| Compound | Symmetry | Case | Method | Remark | Result |
|---|---|---|---|---|---|
| InxBi1−xN (x = 0.867) | P63mc, #186 | disordered solid solution | r2SCAN | The cell didn't keep the structure that is given, since its atoms moved up to 1.4 Å from their sites, so its values are those of a distorted form | mean atomic volume 16.1 Å3/atom |
| Hf2In | I4/mmm | (001) surface, ending in In over Hf and, on the other side, ending in Hf over Hf | r2SCAN | - | mean surface energy γ 1.65 J/m²; mean direction-averaged surface stress (tensile positive) 0.7 N/m |
| ZrHfO4 | Pc, #7 | La_Zr-La_Hf pair, chemically ordered alloy | PBE0 | the host may rearrange around La_Hf–La_Zr(+1); the host may rearrange around La_Hf(+1) | E_bind (La_Hf^+ + La_Zr^0 ⇌ (La_Hf–La_Zr)^+, energy cost of separating the pair) 0.84 eV |
| Tl2GeSe3 | P-1 | self-trapped hole | r2SCAN+rVV10 | no self-trapped carrier was found | energy gain of the trapped state over the delocalized state 0.00 eV |
| Ge4Se3S (110) surface | Pmn21, #31 | Se termination above Ge, from the bulk band edges | HSE06 | - | valence band maximum below the vacuum level 4.90 eV |
| Zr3Co | Cmcm | (010) surface, ending in Zr over 2 Zr | r2SCAN | - | outward relaxation of surface Zr atoms relative to the slab center -0.26 Å |
| CdHg2Te2Se | Cmc21, #36 | point defect Va_Te, under the most favorable growth conditions for the defect | r2SCAN+rVV10 with HSE06 band edges | further charges may be stable | defect formation energy E^f for a mid-gap Fermi level 1.01 eV |
| thallium molybdenum purple bronze (Mo6TlO17) | - | (0001)-oriented surface, a half layer of Tl termination above O | r2SCAN | - | outward relaxation of surface Tl atoms relative to the slab center -0.23 Å |
| antiperovskite Mn3RhN | Pm-3m | (110) surface, ending in half a plane of Mn over MnRhN | r2SCAN | - | E_vac − EF 3.59 eV |
| Ca2SrP2 | P-3m1, #164 | point defect Sr_i | r2SCAN+rVV10 with HSE06 band edges | further charges may be stable | (+/2+) level relative to the valence band maximum 2.07 eV; (+/2+) level's depth below the conduction band minimum 0.25 eV; (0/+) level relative to the valence band maximum 2.26 eV; (0/+) level's depth below the conduction band minimum 0.06 eV |
| Ti3P-type Ta3Si (001) surface | - | Ta (out of TaSi) termination above Si (out of TaSi) and Ta | r2SCAN | - | γ_surf 2.84 J/m² |
| AlK2F5 (101) surface | P4/mmm, #123 | 2 F termination above KAl, from the bulk band edges | r2SCAN | - | E_vac − E_CBM 1.09 eV |
| Fe2La2S5 | Cmc21, #36 | - | r2SCAN | - | calculated minimum direct band gap 0.52 eV |
| LaBaBS4 (110) surface | P21/m, #11 | B termination above a half layer of S and S | r2SCAN | - | outward relaxation of surface B atoms relative to the slab center -0.65 Å |
| zinc-blende MgSe | F-43m | interstitial H, in the growth that favours it most | r2SCAN+rVV10 with HSE06 band edges | - | defect formation energy E^f for a mid-gap Fermi level 2.13 eV |
| ZnAg2SiS4 | Pc, #7 | point defect Va_Si | r2SCAN with HSE06 band edges | further charges may be stable | number of unpaired electrons per defect of charge +2 0.00; number of unpaired electrons per defect of charge +1 1; number of unpaired electrons per defect of charge 0 0.00; number of unpaired electrons per defect of charge -1 1; number of unpaired electrons per defect of charge -2 0.00; number of unpaired electrons per defect of charge -4 0.00 |
| Na2TeBr6 | R-3 | - | r2SCAN+rVV10 | - | energy per unit area required to peel a layer from the bulk 10.7 meV/Å^2; energy per atom required to isolate a layer from the bulk 53 meV per atom; ionisation energy I of the free-standing layer 7.32 eV |
| sulvanite-type VCu3Te4 (110) surface | P-43m, #215 | a half layer of Cu2Te2 termination above CuVTe2 | r2SCAN+rVV10 | - | unoccupied surface-state position below the conduction band edge 0.13 eV; tensile surface stress τ averaged over in-plane directions 0.2 N/m |
| ZnInVF6 | C2 | (10-1) surface, ending in F over ZnInVF4 | r2SCAN+U | - | γ_surf 0.33 J/m² |
| SnGe3O8 (010) surface | Immm, #71 | 2 O termination above SnGe3O4, from the bulk band edges | r2SCAN | - | E_vac − E_CBM 6.24 eV |
| Mo3MnGa2C2 | P3m1 | (10-10) surface, ending in Ga (out of Mo2Ga) over MoMn (out of MoMnGa) and 2 C and, on the other side, ending in Ga (out of MoMnGa) over 2 Mo (out of Mo2Ga) and 2 C | r2SCAN | - | mean surface energy γ 1.63 J/m²; mean direction-averaged surface stress (tensile positive) 2.0 N/m |
| C6H10CdN4O8S2 | P21/c, #14 | - | r2SCAN+rVV10 | - | energy per unit area required to peel a layer from the bulk 22.3 meV/Å^2; energy per atom required to isolate a layer from the bulk 27 meV per atom; ionisation energy I of the free-standing layer 6.73 eV; monolayer electron affinity χ 1.76 eV; overall nucleus-to-nucleus thickness of the 2D sheet 8.31 Å |
| Pd5Mn3 (221) surface | Cmmm, #65 | Pd5Mn3 termination above Pd5Mn3 | r2SCAN | - | tensile surface stress τ averaged over in-plane directions 1.2 N/m |
| Cu2MgO3 | Pmmn | - | r2SCAN | - | energy above the convex hull 35 meV per atom; cohesive energy of the solid 4.47 eV per atom; mass per unit volume 5.54 g/cm³ |